{"compound": "C2H6 on GaN(0001) with 75% of top Ga sites capped by OH and 25% by H2O", "system": "coverage 0.95 per nm², intact", "method": "HSE06-D3//r²SCAN+rVV10", "remark": "not checked against measurements; the slab has an unscreened polarization field; the surface is metastable, as it has a lower form", "adsorption energy, negative when adsorption is favourable [eV]": -0.23}